First-principles data

Compound, Space group, System, Method, Remark, Result, measured
La3MnAlS7, P63, spins ferromagnetic, DFT (PBEsol), -, total magnetic moment per atom 0.42 Bohr magnetons per atom, -
Ge, "C2/m, monoclinic", -, r2SCAN meta-GGA, without LO-TO splitting, maximum zone-center phonon frequency (no LO-TO splitting) 310 cm-1, "Ge (diamond, Fd-3m): highest zone-centre phonon = 300.7 cm⁻¹ (single crystal, 298 K, Raman scattering)"
ordered Mg₀.₇₅Zn₀.₂₅Ge₂O₅, "Pm, monoclinic", -, r2SCAN meta-GGA, -, atomic volume 10.1 Å^3/atom, -
Rb₂SnSeTe, "P2₁/m, monoclinic", -, mTASK, -, CBM effective mass 0.44 m_0, -
ordered In₀.₆Al₀.₄Sb₀.₆As₀.₄, "Cm, monoclinic", "(001) in-plane biaxial strain of +2%, no out-of-plane cell relaxation", DFT (PBEsol), -, energy relative to the unstrained structure 8.361 meV atom⁻¹; mean in-plane stress σ∥ (positive = tensile) 2.183 GPa, -
Ca2VO4, I4/mmm, -, PET-OMat-S (machine-learned potential), -, bulk modulus B0 131 GPa, -
Y₂C₃N₆, "C2/m, monoclinic", uniaxial [010] strain of +1%, MS2, -, calculated Eg^dir 2.928 eV, -
RbMg₄Bi₃, "P4/mmm, tetragonal", -, DFT (PBEsol), -, atomic volume 32.0 Å^3/atom, -
ZnN, "F4̄3m, cubic", -, DFT (PBEsol), -, bulk modulus B0 151 GPa, -
In₂S₂Te, "R3m, rhombohedral", uniaxial [0001] strain of -2.25%, rev-vdW-DF2, -, density of states within about 0.2 eV of the Fermi energy 0.279 states/eV per atom; energy relative to the unstrained structure 1.446 meV atom⁻¹; uniaxial stress σ (positive in tension) -0.740 GPa, -
HfTi3C3Si, R3m, +1% uniaxial strain along [0001], r2SCAN meta-GGA, -, calculated band-gap energy 0.00 eV, -
CaSnCl₄, "C2/m, monoclinic", -, r2SCAN+rVV10, -, a 13.42 angstrom; cell length b 4.131 angstrom; c-axis lattice parameter 7.263 angstrom; ρ 2.925 g/cm³; mean nearest-neighbor separation 2.760 angstrom; lattice angle β of the conventional cell 122.1 deg, -
MoGa₆, "Fm3̄m, cubic", -, DFT-LDA, -, formation energy per atom 0.04 eV/atom, -
SrCuO₆I, "P312, trigonal", -, DFT (PBEsol), -, atomic volume 13.6 Å^3/atom, -
Y₂Ir₂Co, "Immm, orthorhombic", -, WC, -, formation energy per atom -0.58 eV/atom, -
η-AuSn₄, "Ccce, orthorhombic", orthorhombic Ccce starting geometry, DFT-LDA, -, density of states within about 0.2 eV of the Fermi energy 0.450 states/eV per atom, -
Sb₂O₃, "C2/m, monoclinic", -, r2SCANh, -, calculated band-gap energy 2.07 eV, "Sb2O3 (senarmontite, Fd-3m): band gap = 4.2 eV"
CaH₂, "Fm3̄m, cubic", "biaxial ε∥ = +0.5%, (001) plane", HSE06 hybrid DFT, -, calculated band-gap energy 1.11 eV, -
InGaAl8As4P6, Pm, -, TPSS, -, hole effective mass (harmonic mean over directions) 0.301 m_0; median ħω of optical transitions 4.691 eV, -
PdAuAg₂Sn₆, "P2, monoclinic", uniaxial [100] strain of -1.6%, r2SCAN meta-GGA, -, a 5.865 angstrom; cell length b 6.604 angstrom; c-axis lattice parameter 6.597 angstrom; ρ 8.743 g/cm³; mean nearest-neighbor separation 2.781 angstrom; shortest bond length from Sn to its first coordination sphere 2.741 angstrom, -
EuCuTeF, P4/nmm, -, DFT (PBEsol), -, CBM effective mass 0.35 m_0, -
BaFe₂Si, "P6₃/mmc, hexagonal", -, r2SCAN meta-GGA, -, total magnetic moment per atom 1.06 Bohr magnetons per atom, -
GeH₄, "I4̄3m, cubic", -, mBJ, -, onset of the high-absorption region (α ≥ 10/μm) 9.233 eV; power reflection coefficient at 589 nm 2.506 %; refractive index at a wavelength of 589 nm 1.376; extinction coefficient at 589 nm 0.000; refractive index at a wavelength of 193 nm 1.520; extinction coefficient at 193 nm 0.000, -
NaTiHfTe₄, "Cm, monoclinic", -, PBEsol+DMFT, -, calculated band-gap energy 0.00 eV, -
ordered CdSe₀.₅Te₀.₅, "P4̄m2, tetragonal", uniaxial [100] strain of +1%, r2SCAN meta-GGA, without LO-TO splitting, maximum zone-center phonon frequency (no LO-TO splitting) 165 cm-1, -
BiVF6, R-3, -, SevenNet-l3i5 (machine-learned potential), without LO-TO splitting, maximum zone-center phonon frequency (no LO-TO splitting) 554 cm-1, -
Pt₅Pd₂Zn, "I4/mmm, tetragonal", -, DFT (PBEsol), -, density of states within about 0.2 eV of the Fermi energy 0.981 states/eV per atom, -
Ta₄Pt₃, "P6/mmm, hexagonal", -, DFT (PBEsol), -, atomic volume 16.5 Å^3/atom, -
SnPt3S3Se5, Pm, +2% biaxial strain in the (001) plane, HSE06+D3(BJ), -, calculated band-gap energy 0.49 eV, -
Mo₂NiPt, "Pmm2, orthorhombic", 2 GPa, PBEsol+DMFT, -, largest screened d-shell local moment in the paramagnetic phase 0.130 μ_B; largest equal-time local magnetic moment of any d shell 1.762 μ_B; quasiparticle mass renormalization 1.237, -
A15 V₃Pb, -, -, r2SCAN meta-GGA, -, formation energy per atom 0.17 eV/atom, -
NiSeTe, "P2₁3, cubic", 2.5 GPa, r2SCAN meta-GGA, -, a 6.104 angstrom; ρ 7.747 g/cm³; volume change -2.913 %, "NiSeTe (kitkaite, P-3m1) at ambient pressure: density = 7.19 g/cm³ (calculated from cell)"